reaction Rh(EtCp)(cod)* → Rh(EtCp)* + cod* on Rh(111) precovered with 5.7 NH per nm², 1.57 nm² cell, cod: 1,5-cyclooctadiene; rev-vdW-DF2 (remark: the barrier may be too high, as the path starts above the reactants' lowest state; DFT didn't follow the whole path); length of the breaking Rh-C bond in the transition state 2.15 angstrom; absolute value of the transition-state imaginary frequency, frozen slab 99 1/cm; q_ads(TS), net Bader charge 0.17 e; ZPE difference between transition state and initial state -0.08 eV